According to r2SCAN+rVV10, La2Pd2Se (No. 166) has a mean La Bader volume of 22.5 Å3, a mean Pd Bader volume of 24.2 Å3 and a mean Se Bader volume of 35.3 Å3.
At the r2SCAN level, CaYGa2 (No. 38) shows a mean Ca Bader volume of 15.1 Å3, a mean Y Bader volume of 19.2 Å3 and a mean Ga Bader volume of 32.6 Å3.
At the r2SCAN+rVV10 level, Y5PTe5 (No. 12) shows a mean Y Bader volume of 16.4 Å3, a mean P Bader volume of 34.0 Å3 and a mean Te Bader volume of 42.6 Å3.
At the r2SCAN+rVV10 level, LaYCl6 (No. 148) shows a mean La Bader volume of 20.9 Å3, a mean Y Bader volume of 13.9 Å3 and a mean Cl Bader volume of 33.1 Å3.
According to r2SCAN, Sr3CaHf4O12 (No. 6) has a mean Sr Bader volume of 16.0 Å3, a mean Ca Bader volume of 12.4 Å3, a mean Hf Bader volume of 9.8 Å3 and a mean O Bader volume of 14.1 Å3.
According to r2SCAN, monoclinic CaGe2O5 has a mean Ca Bader volume of 11.6 Å3, a mean Ge Bader volume of 6.8 Å3 and a mean O Bader volume of 13.2 Å3.
At the r2SCAN level, LuAu4 (No. 87) shows a mean Lu Bader volume of 12.9 Å3 and a mean Au Bader volume of 19.9 Å3.
At the r2SCAN level, Hf2Ta4Al3C3 (No. 15) shows a mean Hf Bader volume of 13.8 Å3, a mean Ta Bader volume of 15.2 Å3, a mean Al Bader volume of 18.5 Å3 and a mean C Bader volume of 11.6 Å3.
At the r2SCAN level, La2IrPdC (No. 123) shows a mean La Bader volume of 21.7 Å3, a mean Ir Bader volume of 25.1 Å3, a mean Pd Bader volume of 29.1 Å3 and a mean C Bader volume of 11.6 Å3.
At the r2SCAN level, La4Al3Sn (No. 25) shows a mean La Bader volume of 28.0 Å3, a mean Al Bader volume of 31.0 Å3 and a mean Sn Bader volume of 39.9 Å3.
At the r2SCAN+rVV10 level, C3H9In (No. 148) shows a mean In Bader volume of 19.6 Å3, a mean C Bader volume of 13.6 Å3 and a mean H Bader volume of 7.2 Å3.
According to r2SCAN+rVV10, Ag3OsBr2Cl6 (No. 12) has a mean Ag Bader volume of 19.6 Å3, a mean Os Bader volume of 13.4 Å3, a mean Br Bader volume of 32.5 Å3 and a mean Cl Bader volume of 25.1 Å3.
At the r2SCAN level, Rb3Na2RhF9 (No. 164) shows a mean Rb Bader volume of 25.0 Å3, a mean Na Bader volume of 7.9 Å3, a mean Rh Bader volume of 10.4 Å3 and a mean F Bader volume of 15.7 Å3.
According to r2SCAN, La2Au4Zn3Ga (P-4m2) has a mean La Bader volume of 22.7 Å3, a mean Au Bader volume of 25.5 Å3, a mean Zn Bader volume of 14.5 Å3 and a mean Ga Bader volume of 16.2 Å3.
At the r2SCAN level, K2GeO3 (Cmc21) shows a mean K Bader volume of 20.9 Å3, a mean Ge Bader volume of 8.7 Å3 and a mean O Bader volume of 19.0 Å3.
At the r2SCAN level, PtZn2Al (No. 59) shows a mean Pt Bader volume of 24.3 Å3, a mean Zn Bader volume of 12.7 Å3 and a mean Al Bader volume of 7.2 Å3.
At the r2SCAN level, PdCu6Ge2 (Immm) shows a mean Pd Bader volume of 16.3 Å3, a mean Cu Bader volume of 11.9 Å3 and a mean Ge Bader volume of 15.8 Å3.
At the r2SCAN+rVV10 level, Hg3Tl2S2 (No. 65) shows a mean Hg Bader volume of 33.8 Å3, a mean Tl Bader volume of 27.9 Å3 and a mean S Bader volume of 26.8 Å3.
According to r2SCAN, NdNi2Sn2 (I4/mmm) has a mean Nd Bader volume of 21.3 Å3, a mean Ni Bader volume of 16.2 Å3 and a mean Sn Bader volume of 23.7 Å3.
According to r2SCAN, Na3Sm2BiS6 (No. 12) has a mean Na Bader volume of 9.5 Å3, a mean Sm Bader volume of 17.7 Å3, a mean Bi Bader volume of 21.6 Å3 and a mean S Bader volume of 33.3 Å3.
At the r2SCAN+U level, Ba3GaPu2O9 (No. 143) shows a mean Ba Bader volume of 23.0 Å3, a mean Ga Bader volume of 7.3 Å3, a mean Pu Bader volume of 14.6 Å3 and a mean O Bader volume of 13.6 Å3.
At the r2SCAN+U+rVV10 level, V6O5F19 (No. 1) shows a mean V Bader volume of 6.4 Å3, a mean O Bader volume of 13.7 Å3 and a mean F Bader volume of 13.8 Å3.
According to r2SCAN, HfCuIn2 (P4/mmm) has a mean Hf Bader volume of 16.1 Å3, a mean Cu Bader volume of 16.9 Å3 and a mean In Bader volume of 21.6 Å3.
At the r2SCAN level, Nb2S3 (No. 11) shows a mean Nb Bader volume of 13.1 Å3 and a mean S Bader volume of 21.6 Å3.
At the r2SCAN+rVV10 level, Rb2ZnPH (No. 11) shows a mean Rb Bader volume of 30.1 Å3, a mean Zn Bader volume of 18.6 Å3, a mean P Bader volume of 39.3 Å3 and a mean H Bader volume of 13.9 Å3.
According to r2SCAN, RhIrZnIn (No. 216) has a mean Rh Bader volume of 16.6 Å3, a mean Ir Bader volume of 19.5 Å3, a mean Zn Bader volume of 10.8 Å3 and a mean In Bader volume of 13.3 Å3.
At the r2SCAN level, Ni12Pd2Ge7 (No. 174) shows a mean Ni Bader volume of 11.2 Å3, a mean Pd Bader volume of 15.8 Å3 and a mean Ge Bader volume of 13.0 Å3.
At the r2SCAN+rVV10 level, BaYAuTeSe2 (Cmcm) shows a mean Ba Bader volume of 27.4 Å3, a mean Y Bader volume of 15.5 Å3, a mean Au Bader volume of 24.2 Å3, a mean Te Bader volume of 36.6 Å3 and a mean Se Bader volume of 34.7 Å3.
At the r2SCAN+rVV10 level, Ba4Sr5Au2 (P2/m) shows a mean Ba Bader volume of 44.0 Å3, a mean Sr Bader volume of 60.6 Å3 and a mean Au Bader volume of 52.5 Å3.
According to r2SCAN, BaYBS4 (No. 11) has a mean Ba Bader volume of 26.4 Å3, a mean Y Bader volume of 14.5 Å3, a mean B Bader volume of 3.7 Å3 and a mean S Bader volume of 27.7 Å3.
According to r2SCAN+rVV10, Sr3Bi2O (Cmcm) has a mean Sr Bader volume of 20.7 Å3, a mean Bi Bader volume of 51.2 Å3 and a mean O Bader volume of 18.9 Å3.
According to r2SCAN+rVV10, K3TaS4 (No. 62) has a mean K Bader volume of 21.9 Å3, a mean Ta Bader volume of 14.6 Å3 and a mean S Bader volume of 37.2 Å3.